DFT results

AM05 gives Au6LiAgZn4 (I4/mmm) (remark: doubtful: it includes the strain energy of another functional's geometry) an enthalpy of formation of -0.24 eV/atom. r²SCAN predicts that trigonal LaCaCsBr6 (P312) has an enthalpy of formation of -2.37 eV/atom. PBEsol gives orthorhombic Ag2Ru4MoW (Amm2) an enthalpy of formation of 0.33 eV/atom. SOGGA predicts that monoclinic FeMn2CrZr2 (C2/m) (remark: doubtful) has an enthalpy of formation of -0.21 eV/atom. PBEsol gives rhombohedral YLaSeP (R3m) an enthalpy of formation of -1.87 eV/atom. optB88-vdW gives cubic AlRhZnTa (F-43m) (remark: doubtful: it includes the strain energy of another functional's geometry) an enthalpy of formation of -0.31 eV/atom. PET-OMat-S (machine-learned potential) gives orthorhombic ZnSbSe (Pmn21) (remark: doubtful: it relaxed to a cell whose proportions differ from the given one's by over 8%) an enthalpy of formation of -0.14 eV/atom. HSE06 predicts that AuAlS2 (I4/mcm) has an enthalpy of formation of -0.60 eV/atom. r²SCAN predicts that rhombohedral PdIn2Au2Sb (R3m) has an enthalpy of formation of -0.18 eV/atom. HSE06 gives cubic RhIrTiMg (F-43m) an enthalpy of formation of -0.98 eV/atom. LDA predicts that tetragonal TlAuMg4 (I422) (remark: doubtful: it includes the strain energy of another functional's geometry) has an enthalpy of formation of -0.21 eV/atom. PBEsol gives hexagonal Mo3Nb3Ge2Si (P-62m) an enthalpy of formation of -0.50 eV/atom. HSE06 gives Hf2TaV3N6 (R32) (remark: doubtful: it includes the strain energy of another functional's geometry) an enthalpy of formation of -1.20 eV/atom. PBEsol predicts that orthorhombic Hg3CdTe4 (Pmm2) has an enthalpy of formation of -0.20 eV/atom. PBEsol predicts that tetragonal Cu2AuHf3 (P4/mmm) has an enthalpy of formation of -0.22 eV/atom. HSE06 gives NaAgS (P63/mmc) an enthalpy of formation of -0.65 eV/atom. HSE06 gives β-NaFeO2-type zinc germanium dinitride an enthalpy of formation of -0.26 eV/atom. PET-OMat-S (machine-learned potential) predicts that monoclinic TiB3 (C2/m) has an enthalpy of formation of -0.52 eV/atom. SG4 predicts that orthorhombic ZnBeS2 (Pmn21) has an enthalpy of formation of -0.86 eV/atom. r²SCAN gives Cs2InGaH4 (Amm2) an enthalpy of formation of -0.28 eV/atom. r²SCAN predicts that cubic ZnCu4Sc (F-43m) has an enthalpy of formation of -0.23 eV/atom. vdW-DF predicts that Co4Sb4TeSe3 (R3) (remark: doubtful: it includes the strain energy of another functional's geometry) has an enthalpy of formation of 0.01 eV/atom. WC predicts that trigonal Mo2W2TiC5 (P3m1) (remark: doubtful: it includes the strain energy of another functional's geometry) has an enthalpy of formation of -0.26 eV/atom. PBEsol predicts that rhombohedral SnPd5 (R32) has an enthalpy of formation of -0.36 eV/atom.